Simulation summary

RuO₄* dissociation to RuO₃* + O* on H/Ru(0001) with 11.8 H atoms/nm², A = 1.02 nm²
functional: optB88-vdW//rev-vdW-DF2
remark: the same calculation in rev-vdW-DF2 missed its lab check on clean surfaces' barriers
TS energy vs. gas-phase reactant: -3.21 eV

surface reaction cyclo[CH₂CH₂CH₂CH₂CH₂CH₂](ads) → cyclo[CH₂CH₂CH₂CH₂CH₂CH](ads) + H(ads) on Mo(321)
functional: RPBE//rev-vdW-DF2
TS energy vs. gas-phase reactant: 1.04 eV

the reaction Rh(C2H4)2(Cp)* → Rh(C2H4)(Cp)* + C2H4* on Rh(111) precovered with 1.3 (Cp) per nm², 1.57 nm² cell
functional: rev-vdW-DF2
remark: this method missed its lab check on clean surfaces' barriers; any barrier to entering the layer is left out
TS energy vs. gas-phase reactant: -0.03 eV

decomposition of SiHCl₃* to SiCl₃* + H* over silicon-terminated tetragonal MoSi₂(112) with preadsorbed oxygen (12.1 atoms/nm²), A = 1.24 nm²
functional: optB88-vdW//rev-vdW-DF2
remark: the same calculation in rev-vdW-DF2 missed its lab check on clean surfaces' barriers; the layer has a lower arrangement that the search missed; the surface itself rearranges; may include a further rebuilding of the surface; only an estimate, as no saddle converged
TS energy vs. gas-phase reactant: 0.29 eV